Simulation summary

When cubic Laves phase Al<sub>2</sub>Lu in Fd-3m, no. 227 is calculated with MACE-MPA-0 (machine-learned potential), the average volume per atom is 19.4 Å³ per atom.